First-principles data

Compound & Symmetry & Case & Method & Result \\
\hline
PbMgO₃ & R3c & - & HSE06 & E_form -1.58 eV atom⁻¹ \\
mullite-type YMn₂O₅ & - & - & r²SCAN+rVV10 & net spin moment 0.00 μB per atom \\
LiCoGa₅ & P4/mmm & - & r2SCAN & theoretical energy band gap 0.00 eV \\
In₂SiF₆ & Fm3̄m & - & PBE0, of the electrons alone, at long wavelengths & index of refraction 1.611; double refraction 0.000 \\
PbThN(001) & P4/nmm & - & r2SCAN & surface energy σ 0.94 J/m² \\
La7ScInAl7O24 & P1 & - & r²SCANh & volumetric mass density 6.37 g/cm^3; energy relative to competing phases 76 meV atom⁻¹ \\
ZnGa₂S₄ & P4̄2m & - & r2SCAN & average volume per atom 20.7 A^3/atom \\
CaMg3Cu & Pnma & (102) surface & r2SCAN & surface energy σ 0.75 J/m² \\
Rb₂SiS₃ & C2/m & - & HSE06 with spin-orbit coupling & difference between the direct and fundamental band gaps (HSE06+SOC) 0.08 eV; spin–orbit lowering of the HSE06 gap Eg 0.00 eV \\
La₂Ni₃IrSi₄ & P4mm & - & r2SCAN & volumetric mass density 7.59 g/cm^3; energy relative to competing phases 33 meV atom⁻¹; cohesive energy per atom 5.59 eV atom⁻¹; DOS(EF) 0.58 per eV per atom \\
Cu2ZnGeSe2S2 & C2 & - & r2SCAN & net spin moment 0.00 μB per atom \\
TaRu₇ & P6̄m2 & - & r2SCAN & shear modulus μ 165 GPa; E 422 GPa \\